Simulation summary

With DD-RSH-CAM, we obtain for WMoTe4 in R3m a theoretical minimum vertical band gap of 1.260 eV.